Task: estimate the r²SCAN+rVV10 result for the band of the antisymmetric B-H stretch of BH2 bonded to Si (one mode per cell) at the reacting site after the step BH3(g) → BH2* + H* (at the two atoms of one dimer (bare Si and bare Si)) on clean, 2×1-reconstructed (001) face of silicon (2.4 nm² surface cell) (remark: not checked against measurements; this method's intensities are noisy on Si and Ge, and weak ones by twofold or more; the product may have lower forms).
Answer: infrared intensity (per cell, field normal to the surface) 0.1 km/mol

Q: What does r²SCAN+rVV10 give for the band of the rock of CH3 bonded to C (the 2nd highest in wavenumber of 3 such; 2 modes per cell) at the reacting site after the step O-H* + Hf(NEtMe)4 → O-Hf(NEtMe)3* + HNEtMe on alpha-cristobalite SiO2 (101) surface carrying 4.9 × 10¹⁴ single silanols/cm² (1.6 nm² surface cell) (remark: not checked against measurements; the product may have lower forms)?
A: The infrared intensity (per cell, field normal to the surface) is 4.9 km/mol.